Calculated properties

formula, symmetry, theory, result
TiYBa2O6, "Fm-3m, no. 225", r2SCAN, ε2 at 0.5 eV excluding the intraband (Drude) term 2.7; ε2 at 0.75 eV excluding the intraband (Drude) term 0.98; ε2 at 1 eV excluding the intraband (Drude) term 0.32; ε2 at 1.25 eV excluding the intraband (Drude) term 0.18; ε2 at 1.5 eV excluding the intraband (Drude) term 0.22; ε2 at 2 eV excluding the intraband (Drude) term 0.66
ScNi2IrB, P4/mmm, r2SCAN, ε2 at 0.5 eV excluding the intraband (Drude) term 43; ε2 at 0.75 eV excluding the intraband (Drude) term 24; ε2 at 1 eV excluding the intraband (Drude) term 19; ε2 at 1.25 eV excluding the intraband (Drude) term 23; ε2 at 1.5 eV excluding the intraband (Drude) term 18; ε2 at 2 eV excluding the intraband (Drude) term 23
Pt8MgY3, "R3m, no. 160", r2SCAN, ε2 at 3 eV excluding the intraband (Drude) term 12; ε2 at 5 eV excluding the intraband (Drude) term 6.2
GdNi7O12, Im-3, r²SCAN+U, ε2 at 0.5 eV excluding the intraband (Drude) term 22; ε2 at 0.75 eV excluding the intraband (Drude) term 15; ε2 at 1 eV excluding the intraband (Drude) term 10; ε2 at 1.25 eV excluding the intraband (Drude) term 9.9; ε2 at 1.5 eV excluding the intraband (Drude) term 8.4; ε2 at 2 eV excluding the intraband (Drude) term 6.0
AgNiZr4, "P4/mcc, no. 124", r2SCAN, ε2 at 0.5 eV excluding the intraband (Drude) term 127; ε2 at 0.75 eV excluding the intraband (Drude) term 75; ε2 at 1 eV excluding the intraband (Drude) term 57; ε2 at 1.25 eV excluding the intraband (Drude) term 39; ε2 at 1.5 eV excluding the intraband (Drude) term 30; ε2 at 2 eV excluding the intraband (Drude) term 17
Ni3Mg9Ca, "C2/m, no. 12", r2SCAN, ε2 at 0.5 eV excluding the intraband (Drude) term 97; ε2 at 0.75 eV excluding the intraband (Drude) term 55; ε2 at 1 eV excluding the intraband (Drude) term 36; ε2 at 1.25 eV excluding the intraband (Drude) term 23; ε2 at 1.5 eV excluding the intraband (Drude) term 21; ε2 at 2 eV excluding the intraband (Drude) term 21
BiRh4Sb12, "Im-3, no. 204", r2SCAN, ε2 at 0.5 eV excluding the intraband (Drude) term 11; ε2 at 0.75 eV excluding the intraband (Drude) term 15; ε2 at 1 eV excluding the intraband (Drude) term 27; ε2 at 1.25 eV excluding the intraband (Drude) term 25; ε2 at 1.5 eV excluding the intraband (Drude) term 21; ε2 at 2 eV excluding the intraband (Drude) term 25
ordered Zr0.25Ti0.75, "Pmm2, no. 25", r2SCAN, ε2 at 3 eV excluding the intraband (Drude) term 16; ε2 at 5 eV excluding the intraband (Drude) term 6.7
SnPt6Ba2Ge, "C2/m, no. 12", r2SCAN, ε2 at 0.5 eV excluding the intraband (Drude) term 46; ε2 at 0.75 eV excluding the intraband (Drude) term 40; ε2 at 1 eV excluding the intraband (Drude) term 29; ε2 at 1.25 eV excluding the intraband (Drude) term 22; ε2 at 1.5 eV excluding the intraband (Drude) term 22; ε2 at 2 eV excluding the intraband (Drude) term 19
GaZn2SrSi, "I4mm, no. 107", r2SCAN, ε2 at 3 eV excluding the intraband (Drude) term 20; ε2 at 5 eV excluding the intraband (Drude) term 6.4
InZr4N, "P2/m, no. 10", r2SCAN, ε2 at 3 eV excluding the intraband (Drude) term 14; ε2 at 5 eV excluding the intraband (Drude) term 8.6
SrNi2P2, I4/mmm, r2SCAN, ε2 at 3 eV excluding the intraband (Drude) term 5.4; ε2 at 5 eV excluding the intraband (Drude) term 6.8
BiRhLa, "Pnma, no. 62", r2SCAN, ε2 at 3 eV excluding the intraband (Drude) term 14; ε2 at 5 eV excluding the intraband (Drude) term 9.3
LaLuNi2Al4, Amm2, r2SCAN, ε2 at 3 eV excluding the intraband (Drude) term 14; ε2 at 5 eV excluding the intraband (Drude) term 8.7
Ag3PtPd4, "C2/m, no. 12", r2SCAN, ε2 at 0.5 eV excluding the intraband (Drude) term 64; ε2 at 0.75 eV excluding the intraband (Drude) term 42; ε2 at 1 eV excluding the intraband (Drude) term 34; ε2 at 1.25 eV excluding the intraband (Drude) term 28; ε2 at 1.5 eV excluding the intraband (Drude) term 23; ε2 at 2 eV excluding the intraband (Drude) term 16
Zr3MgN4, "I4/mmm, no. 139", r2SCAN, ε2 at 0.5 eV excluding the intraband (Drude) term 1.2; ε2 at 0.75 eV excluding the intraband (Drude) term 0.44; ε2 at 1 eV excluding the intraband (Drude) term 0.28; ε2 at 1.25 eV excluding the intraband (Drude) term 0.44; ε2 at 1.5 eV excluding the intraband (Drude) term 12; ε2 at 2 eV excluding the intraband (Drude) term 5.0